Σ33 (441)[1-10] symmetric tilt grain boundary in fcc Rh by r2SCAN (remark: a lower structure may exist; may depend on the cell's size) → nearest-neighbour Rh–Rh spacing (minimum) 2.40 Å
InGaZnO₄ (IGZO) [#10], hafnium replacing indium paired with hafnium replacing indium, Ga and Zn ordered in rows, charge +2, on the In site with 6 O at 2.17 to 2.23 Å, atom: Hf with 7 O at 2.08 to 2.30 Å, part of the defect by HSE06 ΔSCF on r2SCAN geometries (remark: such values missed their lab check, which had only other elements; the frozen core may make Hf's shifts 10 to 20% too large) → Hf 4f core-level binding energy shift relative to substitutional Hf on the Ga site in charge state +1 0.61 eV
OH-terminated m-HfO₂(1̄11) (terminal OH: 2.3 nm⁻², bridging OH: 2.3 nm⁻²), adsorbed product of the step O-HfI3* + H2O → O-HfI2(OH)* + HI (earlier: HfI4 binds at O-H and loses I as HI), adsorption density 0.76 nm⁻² by r2SCAN on r2SCAN+rVV10 geometries (remark: the product may have lower forms) → vacuum-level shift upon adsorption (vs. the adsorbate-free surface) 0.70 eV
In-Ga-Zn oxide (amorphous, 3:1:2 metal atomic ratio), Zn atom (bonded to 3 O; to 4 O without the defect; 1.84 Å from the defect) at an O vacancy (charge 0; the missing O was bonded to 1 In, 1 Ga and 2 Zn; nearest metals In at 1.4 Å, Zn at 1.8 Å, Zn at 2.6 Å, Ga at 3.0 Å and Ga at 3.6 Å) by LAK on r2SCAN geometries (remark: such values missed their lab check; a learned potential made the glass) → QCC C_Q for Zn-67 10.2 MHz
a-SiO₂ slab with 4.1 surface OH per nm², reaction [C4H12NSi]* + Mo(PhEt)2 → [C4H12NSi]Mo(PhEt)* + PhEt (Mo(PhEt)2 = bis(ethylbenzene)molybdenum) at a full inhibitor layer of bis(dimethylamino)dimethylsilane (bound by SiMe2(NMe2)2 + H* → SiC4H12N* + C2H7N; 2.1 per nm²), 1.45 nm² surface unit cell, gas-phase pressure of 10 Pa by transition-state theory on rev-vdW-DF2//r2SCAN+rVV10 (remark: not checked against measurements; from a constrained structure, not a true saddle; one patch of a glass that a learned potential made; the slab has a lower form; with estimated vibrations) → log10 of net reaction events per site per second at 150 °C, disregarding competing reactions -20.5, log10 of net reaction events per site per second at 250 °C, disregarding competing reactions -16.5, log10 of net reaction events per site per second at 350 °C, disregarding competing reactions -13.9
[11̄00](224̄3) STGB of hcp Ti by RPBE (remark: not checked against measurements; the boundary is a wide layer) → ideal work of separation 3.19 J/m^2
I adsorbed on clean Al(111), coverage 7.3 nm⁻², periodic surface cell, 0.83 nm² in area by r2SCAN+rVV10 (remark: a rebuilt layer, which a real surface needn't reach; from a provisional projection) → mean I-Al ICOHP for added iodine bonded to 1 Al -5.85 eV, ICOBI_avg (I–Al) for added I with 1 I–Al bonds 1.00
bare NiAl (110) substrate, surface Ni atom (bonded to 6 Al and 4 Ni, and to Si of the adsorbate; 0.2 Å below the adsorbate-free surface's top heavy atom) beside intact adsorbed Si(OEt)4, adsorption density 1.08 nm⁻² by PBEsol ΔSCF on r2SCAN+rVV10 geometries (remark: its lab check passed, but had no case like this; partly dissociated, with a bond stretched by over 18%) → nickel 2p3/2 electron binding energy below the Fermi level after calibration against a single experimental peak 853.25 eV, Ni 2p3/2 relative binding energy (substrate line set to zero) 0.38 eV
MeOH adsorbed on bare Si0.5Ge0.5(100), with buckled dimers (p(2×2)), coverage 0.82 per nm², intact by HSE06-D3//r2SCAN+rVV10 (remark: the same calculation in r2SCAN+rVV10 missed its lab check; one random arrangement of the alloy) → adsorption energy E_ads (negative = exothermic) -1.12 eV
gas-phase dissociative ionization e⁻ + Ir(MeCp)(CO)2 → Ir(CO)2⁺ + MeCp + 2 e⁻ by PBE0-D3(BJ)//ωB97X-D3(BJ) (remark: not checked against measurements; a ground state's spin is unsure) → thermodynamic threshold (T = 0 K) 12.55 eV
TaCl₅/TiN(100), clean surface, undissociated, 0.86 molecules/nm² by rev-vdW-DF2 → d_min(Ta_ads-N_surf) 2.14 Å
gas-phase ligand exchange Ir(C2H4)2Cp + AlCl3 → Ir(C2H4)2Cl + AlCpCl2 by transition-state theory with Eckart tunneling on ωB97M-V//ωB97X-D3(BJ) (remark: not checked against measurements; in ωB97M-V at 300 °C it's limited by the products' separation, so only an upper bound; a lower saddle may exist; the pair may be trapped as a complex) → log10 rate constant (cm3 molecule-1 s-1, 100 °C, high-P limit) -32.3, log10 rate constant (cm3 molecule-1 s-1, 200 °C, high-P limit) -27.1, log10 rate constant (cm3 molecule-1 s-1, 300 °C, high-P limit) -23.8, log10 rate constant (cm3 molecule-1 s-1, 400 °C, high-P limit) -21.4
O-precovered W(110) (θ = 0.5 ML, threefold hollows, 2×1 structure), reaction H2 → H* + H* (with one H going to the surface's O), 1.13 nm² of surface per supercell by optB88-vdW//r2SCAN+rVV10 (remark: r2SCAN+rVV10 missed its lab check on barriers; a lower path may exist) → activation barrier from the adsorbed state 1.09 eV, transition-state energy relative to the separated reactants 1.01 eV
Li in place of Zn at the 180° domain wall on (10-10) in wurtzite ZnO, the zigzag inversion boundary IDB*, charge -1, one defect per 101 Å² of wall, wall moving held flat by r2SCAN+rVV10 (remark: not checked against measurements; uncorrected for its images' field, which can attract the wall) → activation energy for the domain wall to step through the defect (easier direction) 1.395 eV, activation energy for the domain wall to step through the defect (harder direction) 1.515 eV, maximum cumulative energy rise as the domain wall passes the defect, easier direction 1.566 eV, maximum cumulative energy rise as the domain wall passes the defect, harder direction 1.576 eV
wurtzite-type CoO(0001) surface with a bridging OH coverage of 5.7 nm⁻² (model of the native oxide of Co), bis(ethylcyclopentadienyl)ruthenium adsorbed on a full inhibitor layer of acetylacetone (enol) (bound by Hacac + OH* → C5H7O2* + H2O; 2.8 per nm²), less one molecule per cell,, 1.40 nm² surface unit cell, gas-phase pressure of 10 Pa by transition-state theory on optB88-vdW//r2SCAN+rVV10 (remark: not checked against measurements; this method nearly closes the oxide's gap; with estimated vibrations) → log10 θ_eq of the intact molecule at 250 °C, neglecting reactions -5.3
perovskite SrTiO₃ with 4 Sr replaced by La and 4 Ti by Sc in a supercell of 8 formula units, single stress-free SQS cell, P1, axes a_pc ≤ b_pc ≤ c_pc by LDA (remark: the same calculation in PBEsol on the r2SCAN+rVV10 structure missed its lab check) → optical dielectric constant ε_opt (E ∥ a) 5.43, b-axis optical permittivity 5.44, electronic (ion-clamped) permittivity along c 5.51
SiH₂Br/Mo₃Si(110) (Si-terminated) by rev-vdW-DF2 → d_min(Si–Mo), adsorbate Si to surface Mo 2.50 Å, nearest-neighbor distance from adsorbate Si to surface Si 2.71 Å, d_min(H–Mo), adsorbate H to surface Mo 1.85 Å, longest intra-adsorbate Si-H bond length 1.68 Å, Si–Br bond distance in the adsorbate 2.37 Å
the reaction CH2C(C)O* → CH2CO* + C* on Ru(10-15) by harmonic transition-state theory on RPBE//rev-vdW-DF2 → lg(k_fwd/s⁻¹) at 200 °C -0.4, lg(k_fwd/s⁻¹) at 300 °C 2.1, lg(k_fwd/s⁻¹) at 400 °C 3.9, log10 of the reverse rate constant in s⁻¹ at 300 °C, per site at unit coverages 7.7
Cl_i in a-In-Ga-Zn-O (In:Ga:Zn = 2:2:1), at a site where it relaxes in charge state -1 to a chloride ion with Cl–In bond lengths of 2.61, 2.62 and 2.90 Å, Fermi level at the CBM, relative to ½Cl₂ by DD-PBE0 (remark: a learned potential made the glass; not checked against measurements; one site in one model) → defect formation energy E^f[X^q] for q = -1 -0.93 eV
IrAl [#221], free-standing (110) nanofilm (thickness 0.64 nm), thickness: 3 atomic layers, top-side adsorbate: ordered F at 7.9 atoms/nm², temperature: 300 K, transport direction: [001] by RPBE on rescaled r2SCAN geometries (remark: not checked against measurements) → ballistic electrical conductance per unit width with a rigid -0.2 eV shift of the Fermi level 6.65 G₀/nm, ballistic electrical conductance per unit width with a rigid -0.1 eV shift of the Fermi level 7.08 G₀/nm, ballistic electrical conductance per unit width with a rigid +0.1 eV shift of the Fermi level 6.42 G₀/nm, ballistic electrical conductance per unit width with a rigid +0.2 eV shift of the Fermi level 6.22 G₀/nm
cleavage of the SeCl–SiH₃ bond in gas-phase Se(SiH₃)Cl by r2SCAN-D4//ωB97X-D3(BJ) (remark: not checked against measurements) → bond dissociation energy at 0 K 2.85 eV
In-Ga-Zn oxide (amorphous, 2:1:1 metal atomic ratio), Zn atom (bonded to 5 O at 1.89 to 2.49 Å), non-defective cell, melt-quench realization 3 by LAK on r2SCAN geometries (remark: such values missed their lab check; a learned potential made the glass) → QCC C_Q for Zn-67 -24.0 MHz
P42/nmc-phase Hf₀.₅Zr₀.₅O₂ with 1.56% O-site vacancies left uncompensated, +2% biaxial strain relative to the polar phase's (111) plane, lowest-energy orientation for this phase, one Hf₁₆Zr₁₆O₆₃ SQS cell by r2SCAN+rVV10 (remark: the tetragonal cell is distorted, and is tetragonal only on average) → V per cation 33.91 Å³, mean in-plane stress (tensile positive) 1.3 GPa
a bilayer of α-In2Se3 (fourfold side down) on α-In2Se3 (fourfold side up) midway between AcBbA BcCaB and AcBbA CaAbC stacking, under a vertical pressure of 8 GPa, sites lettered from the bottom, anions in capitals by r2SCAN+rVV10 (remark: not checked against measurements; a layer's own planes slip at some shifts, so it may keep its form only by symmetry; the stacking is a saddle in r2SCAN+rVV10 once the layers' own planes may shear) → energy (enthalpy) relative to AcBbA BcCaB stacking 98.20 meV per unit cell, d_int (distance between the layers' facing atomic planes) 2.558 Å
ZB indium(III) phosphide, silicon replacing indium, charge state +1 by PBEsol (partly with r2SCAN force constants) + T-matrix (remark: not checked against measurements; the defect's scattering is probably a little low; a weak resonance can come from the cell's size) → resonance frequency for phonon scattering 2.9 THz
wurtzite ZnO [P63mc], N on O's site next to N on O's site, charge -1, spin 1/2, about Cs symmetry, nucleus: Zn with 1 N at 1.94 Å and 3 O at 1.99 to 2.02 Å, 1.94 Å from the atom with the most spin, mean of 2 alike by PBEsol on HSE06 geometries → zinc-67 nuclear quadrupole coupling constant (NQCC) -14.9 MHz, Voronoi atomic spin population ρ 0.026 electrons
gaseous CrS2, name: chromium disulfide by ωB97M-V//ωB97X-D3(BJ) (remark: not checked against measurements; the double hybrid and the other functionals disagree; spin-contaminated) → vertical electron affinity (VEA) 3.12 eV, adiabatic electron affinity 3.38 eV
LaCu₄P₃ [#129], geometry optimized at the r²SCAN level by PBEsol → Sharvin conductance per unit area through the (001) plane 0.194 ×10¹⁵ S/m², Sharvin conductance per unit area through the (100) plane 0.234 ×10¹⁵ S/m², Sharvin conductance per unit area through the (110) plane 0.255 ×10¹⁵ S/m², Sharvin conductance per unit area through the (101) plane 0.246 ×10¹⁵ S/m², Sharvin conductance per unit area through the (111) plane 0.261 ×10¹⁵ S/m²
an isolated pair of neutral O and Ni atoms, lowest electronic state found, relative to the separate atoms by scalar-relativistic r2SCAN (remark: not checked against measurements) → interaction energy at a separation of 0.9 Å 39.52 eV, interaction energy at a separation of 1 Å 21.00 eV, interaction energy at a separation of 1.1 Å 9.541 eV, interaction energy at a separation of 1.2 Å 2.669 eV, interaction energy at a separation of 1.3 Å -1.237 eV, interaction energy at a separation of 1.4 Å -3.277 eV
gas-phase ion-pair formation e⁻ + AlH2Et → AlHEt⁺ + H⁻ + e⁻ by ωB97M-V//ωB97X-D3(BJ) (remark: not checked against measurements) → thermodynamic threshold (T = 0 K) 9.27 eV
metathesis reaction HfCl₄ + Al(CH₃)₃ → Hf(CH₃)Cl₃ + Al(CH₃)₂Cl in the gas phase by collision-limit rate theory on CCSD(T)//ωB97X-D3(BJ) (remark: not checked against measurements; no saddle was found, and the real rate may be far lower) → log10 of an upper limit on the rate constant (cm³ molecule⁻¹ s⁻¹) at 100 °C in the high-pressure limit -10.3, log10 of an upper limit on the rate constant (cm³ molecule⁻¹ s⁻¹) at 200 °C in the high-pressure limit -9.9, log10 of an upper limit on the rate constant (cm³ molecule⁻¹ s⁻¹) at 300 °C in the high-pressure limit -9.7, log10 of an upper limit on the rate constant (cm³ molecule⁻¹ s⁻¹) at 400 °C in the high-pressure limit -9.6
gaseous AlOBr⁻, doublet, anion of: bromooxoaluminium by ωB97X-D3(BJ) → ZPE 0.091 eV